Calculated properties

Within r²SCAN, cubic BAs [F-43m] (+2.4% biaxial strain in the (110) plane, other dimensions held) is found to have an energy relative to the unstrained structure of 17.14 meV atom⁻¹ and a mean in-plane normal stress in the tension-positive convention of 8.268 GPa.

Within GGA-PBEsol, bcc rubidium (+1.6% biaxial strain parallel to (001)) (remark: doubtful: the k-mesh, or the interpolation on it, may be too coarse) is found to have an energy relative to the unstrained structure of -0.559 meV atom⁻¹ and a mean in-plane normal stress in the tension-positive convention of -0.013 GPa.